Simulation summary

aluminum tantalum oxide (AlTaO4) [I41md, No. 109]; DFT-r2SCAN; density: 7.30 g/cm³; energy above competing phases: 42 meV/atom; cohesive energy: 6.99 eV/atom [lab value: AlTaO4 (alumotantite, Pbcn): density = 7.47 g/cm³]
6H-SrIrO3 [C2/c]; DFT-PBEsol; shear modulus: 49 GPa; Young's modulus: 133 GPa
calcium iron oxide (Ca2Fe7O11) [C2/m, No. 12], (101) face; r²SCAN+rVV10; work function: 4.63 eV
lithium scandium telluride (Li3Sc5Te8) [R-3m, No. 166], (01-15) face; DFT-r2SCAN; surface energy: 0.50 J/m2
gallium titanium nitride (Ga2Ti5N3) [R-3m, No. 166], He_i; DFT-r2SCAN; binding energy of one added He atom: -3.12 eV; volume that one added He atom takes up: 6.7 Å³; change of the cell's net moment with one He atom added: 0.00 μB
W7Mo24Fe [Fm-3m], (111) surface; DFT-r2SCAN; surface energy: 3.27 J/m2
intermetallic Sc2OsZn [Fm-3m, No. 225]; DFT-r2SCAN; volume: 17.2 Å³/atom
indium aluminum antimonide (In7AlSb8) [F-43m, No. 216], Ge_Sb; a hydrogen-like model (on r²SCAN+rVV10's band mass) (remark: a hydrogen-like estimate); defect's acceptor level, above the valence-band top: 0.03 eV; defect's deepest level, from the nearer band edge: 0.03 eV
ZnAlPS [Pmn21, No. 31]; DFT-HSE06; theoretical least direct gap: 2.91 eV
mercury cadmium selenide (Hg4CdSe5) [I-4m2, No. 119], V_Cd (q = 0); r²SCAN+rVV10; change of the net moment by a vacancy: 0.00 μB
Li8Ta7VO24 [P1]; DFT-HSE06; theoretical band gap: 3.38 eV
HgAlI4 [P-1], (001) surface; r²SCAN+rVV10; surface energy: 0.10 J/m2